organosilicate glass (SiCOH) with CH2 as a quarter of its bridges (modelled as Si32C16O48H32), one HF molecule | rev-vdW-DF2 on r2SCAN+rVV10 geometries (remark: not checked against measurements; the glass is a bond-switching model) | median permeation activation energy E_P (5 cells, maximum along the most favorable pathway through the glass, measured from the free gas) -0.04 eV | median percolation barrier for diffusion through 5 glass cells, each measured from its deepest site 0.50 eV
low-density SiO2 glass, one HCl molecule, at the bottleneck of one simulation cell, within a ring of 8 Si and 8 O, centered 2.79 Å from the nearest atom of the unperturbed glass, shortest contact H···O 1.77 Å | rev-vdW-DF2 on r2SCAN+rVV10 geometries (remark: not checked against measurements; the glass is a bond-switching model; the top is approximate, as no saddle converged) | permeation activation energy E_P (maximum along the most favorable pathway through the glass, measured from the free gas) 0.02 eV | energy barrier for diffusion along the easiest path through the glass (highest point minus lowest-energy site) 0.44 eV
amorphous Nb2O5, one H2 molecule, at one cell's bottleneck, in a ring of 6 Nb and 6 O atoms, centred 2.01 Å from the nearest atom of the undisturbed glass, closest contact H to O 2.27 Å | r2SCAN on r2SCAN+rVV10 geometries (remark: not checked against measurements; a learned potential made the glass; bonds of the glass change) | permeation activation energy E_P (maximum along the most favorable pathway through the glass, measured from the free gas) 0.29 eV | energy barrier for diffusion along the easiest path through the glass (highest point minus lowest-energy site) 0.39 eV
amorphous Si4O5N2, one HF molecule, at one cell's bottleneck, in a ring of 6 Si, 3 N and 3 O atoms, centred 2.16 Å from the nearest atom of the undisturbed glass, closest contact H to N 1.48 Å | r2SCAN+rVV10 (remark: not checked against measurements; a learned potential made the glass; for the intact gas, which may also react with the glass) | permeation activation energy E_P (maximum along the most favorable pathway through the glass, measured from the free gas) 0.59 eV | energy barrier for diffusion along the easiest path through the glass (highest point minus lowest-energy site) 1.26 eV | zero-point energy (ZPE) correction to the energy barrier for permeation 0.08 eV
Si44N62H26 model of a-SiN:H with 20% hydrogen content, one H2 molecule, one supercell's bottleneck, ring window of 10 Si + 10 N atoms, centered 1.52 Å from the nearest atom of the guest-free host, minimum contact distance d(H–H) = 1.73 Å | PBE0-D3(BJ) on r2SCAN+rVV10 geometries (remark: not checked against measurements; the glass is a bond-switching model) | permeation activation energy E_P (maximum along the most favorable pathway through the glass, measured from the free gas) 0.49 eV | energy barrier for diffusion along the easiest path through the glass (highest point minus lowest-energy site) 0.62 eV
hydrogenated amorphous SiCN with 39 atomic percent hydrogen (simulated as Si36N22C28H54), one HF molecule, at the bottleneck of a single glass model, ring made of 13 Si, 10 C and 3 N, centered 2 Å from the nearest atom of the undeformed glass, closest gas–glass pair H–H at 1.58 Å | r2SCAN+rVV10 (remark: not checked against measurements; the glass is a bond-switching model; for the intact gas, which may also react with the glass) | permeation activation energy E_P (maximum along the most favorable pathway through the glass, measured from the free gas) 0.00 eV | energy barrier for diffusion along the easiest path through the glass (highest point minus lowest-energy site) 0.79 eV | zero-point energy (ZPE) correction to the energy barrier for permeation 0.05 eV
porous organosilicate glass (SiCOH) with a CH3:Si ratio of 2:3 (Si27C18O45H54 model), one H2O molecule, at the bottleneck in one periodic cell, closest contact 2.08 Å between H of the gas and O of the glass, opening centred 2.9 Å from the nearest atom of the undisturbed structure | r2SCAN+rVV10 (remark: this method missed its lab check on average over such films; the glass is a bond-switching model; a lower path may be missing) | permeation activation energy E_P (maximum along the most favorable pathway through the glass, measured from the free gas) -0.26 eV | energy barrier for diffusion along the easiest path through the glass (highest point minus lowest-energy site) 0.22 eV | zero-point energy (ZPE) correction to the energy barrier for permeation 0.05 eV
Al2SiO5 with an amorphous structure, one Ar atom, at the bottleneck of one simulation cell, within a ring of 3 Al, 3 Si and 6 O, centered 1.62 Å from the nearest atom of the unperturbed glass, shortest contact Ar···O 2.43 Å | r2SCAN on r2SCAN+rVV10 geometries (remark: not checked against measurements; a learned potential made the glass; bonds of the glass change) | permeation activation energy E_P (maximum along the most favorable pathway through the glass, measured from the free gas) 3.18 eV | energy barrier for diffusion along the easiest path through the glass (highest point minus lowest-energy site) 3.16 eV